r2SCAN+rVV10 gives one H2 molecule in Na2Si2O5 in non-crystalline form (at one cell's bottleneck, in a ring of 2 Na, 3 Si and 5 O atoms, centred 1.74 Å from the nearest atom of the undisturbed glass, closest contact H to O 2.01 Å) (remark: a learned potential made the glass; bonds of the glass change) a length of the hop over the barrier of 6.1 Å, a largest net move of an atom of the glass in the hop over the barrier of 2.1 Å, a barrier of that single hop from its shallower side (at coarser settings) of 0.31 eV and a barrier of that single hop from its deeper side (at coarser settings) of 0.72 eV. r2SCAN+rVV10 gives one HF molecule in amorphous Si30B8O72 (borosilicate glass, 4 B : 15 Si) (at one cell's bottleneck, in a ring of 6 Si, 2 B and 8 O atoms, centred 2.03 Å from the nearest atom of the undisturbed glass, closest contact H to O 1.54 Å) (remark: the glass is a bond-switching model) a length of the hop over the barrier of 4.2 Å, a largest net move of an atom of the glass in the hop over the barrier of 0.3 Å, a barrier of that single hop from its shallower side (at coarser settings) of 0.22 eV and a barrier of that single hop from its deeper side (at coarser settings) of 0.64 eV. r2SCAN+rVV10 gives one Cl2 molecule in regular-density glassy SiO2 (structure created by bond switching) (at one cell's bottleneck, in a ring of 7 Si and 7 O atoms, centred 1.94 Å from the nearest atom of the undisturbed glass, closest contact Cl to O 2.66 Å) (remark: the glass is a bond-switching model) a length of the hop over the barrier of 6.4 Å, a largest net move of an atom of the glass in the hop over the barrier of 0.2 Å, a barrier of that single hop from its shallower side (at coarser settings) of 1.72 eV and a barrier of that single hop from its deeper side (at coarser settings) of 2.03 eV. r2SCAN+rVV10 gives one Kr atom in amorphous ZrSiO4 (at one cell's bottleneck, in a ring of 5 Zr, 4 Si and 9 O atoms, centred 1.84 Å from the nearest atom of the undisturbed glass, closest contact Kr to O 2.63 Å) (remark: a learned potential made the glass; bonds of the glass change) a length of the hop over the barrier of 4.6 Å, a largest net move of an atom of the glass in the hop over the barrier of 0.3 Å, a barrier of that single hop from its shallower side (at coarser settings) of 1.31 eV and a barrier of that single hop from its deeper side (at coarser settings) of 1.52 eV. r2SCAN+rVV10 gives one He atom in MgAl2O4 in non-crystalline form (at one cell's bottleneck, in a ring of 3 Al, 1 Mg and 4 O atoms, centred 1.67 Å from the nearest atom of the undisturbed glass, closest contact He to Al 2.06 Å) (remark: a learned potential made the glass) a length of the hop over the barrier of 4.8 Å, a largest net move of an atom of the glass in the hop over the barrier of 0.8 Å, a barrier of that single hop from its shallower side (at coarser settings) of 0.50 eV and a barrier of that single hop from its deeper side (at coarser settings) of 0.90 eV. r2SCAN+rVV10 predicts that one Cl2 molecule in OSG (SiCOH) with one methyl group per Si atom (modeled as Si22C22O33H66) (at one cell's bottleneck, centred 1.33 Å from the nearest atom of the undisturbed glass, closest contact Cl to H 2.53 Å) (remark: the glass is a bond-switching model; for the intact gas, which may also react with the glass; a lower path may be missing) has a length of the hop over the barrier of 3.8 Å, a largest net move of an atom of the glass in the hop over the barrier of 3.6 Å, a barrier of that single hop from its shallower side (at coarser settings) of 0.18 eV and a barrier of that single hop from its deeper side (at coarser settings) of 0.81 eV. r2SCAN+rVV10 gives one He atom in amorphous GeSe (at one cell's bottleneck, in a ring of 11 Ge and 8 Se atoms, centred 2.29 Å from the nearest atom of the undisturbed glass, closest contact He to Ge 2.53 Å) (remark: a learned potential made the glass) a length of the hop over the barrier of 4.2 Å, a largest net move of an atom of the glass in the hop over the barrier of 0.5 Å, a barrier of that single hop from its shallower side (at coarser settings) of 0.21 eV and a barrier of that single hop from its deeper side (at coarser settings) of 0.33 eV. r2SCAN+rVV10 predicts that one CH4 molecule in As2Se3 in non-crystalline form (at one cell's bottleneck, centred 2.2 Å from the nearest atom of the undisturbed glass, closest contact H to As 2.57 Å) (remark: a learned potential made the glass; one of the path's saddles is unconfirmed, so the barrier may be too low; a lower path may be missing) has a length of the hop over the barrier of 4.1 Å, a largest net move of an atom of the glass in the hop over the barrier of 0.7 Å, a barrier of that single hop from its shallower side (at coarser settings) of 0.43 eV and a barrier of that single hop from its deeper side (at coarser settings) of 0.71 eV. r2SCAN+rVV10 predicts that one Kr atom in HfAl2O5 in non-crystalline form (at one cell's bottleneck, in a ring of 4 Al, 2 Hf and 6 O atoms, centred 1.14 Å from the nearest atom of the undisturbed glass, closest contact Kr to O 2.47 Å) (remark: a learned potential made the glass; bonds of the glass change; one of the path's saddles is unconfirmed, so the barrier may be too low; a lower path may be missing) has a length of the hop over the barrier of 2.0 Å, a largest net move of an atom of the glass in the hop over the barrier of 1.7 Å, a barrier of that single hop from its shallower side (at coarser settings) of 1.07 eV and a barrier of that single hop from its deeper side (at coarser settings) of 1.95 eV. r2SCAN+rVV10 predicts that one Cl2 molecule in GeS2 in non-crystalline form (at one cell's bottleneck, in a ring of 9 Ge and 9 S atoms, centred 2.16 Å from the nearest atom of the undisturbed glass, closest contact Cl to S 3.08 Å) (remark: a learned potential made the glass; for the intact gas, which may also react with the glass; one of the path's saddles is unconfirmed, so the barrier may be too low) has a length of the hop over the barrier of 3.8 Å, a largest net move of an atom of the glass in the hop over the barrier of 0.6 Å, a barrier of that single hop from its shallower side (at coarser settings) of 0.08 eV and a barrier of that single hop from its deeper side (at coarser settings) of 0.78 eV. r2SCAN+rVV10 gives one N2 molecule in Hf2Si2O5N2 in non-crystalline form (at one cell's bottleneck, in a ring of 2 Hf, 4 Si, 2 N and 4 O atoms, centred 1.79 Å from the nearest atom of the undisturbed glass, closest contact N to O 2.28 Å) (remark: a learned potential made the glass; for the intact gas, which may also react with the glass) a length of the hop over the barrier of 8.1 Å, a largest net move of an atom of the glass in the hop over the barrier of 0.3 Å, a barrier of that single hop from its shallower side (at coarser settings) of 2.48 eV and a barrier of that single hop from its deeper side (at coarser settings) of 2.63 eV.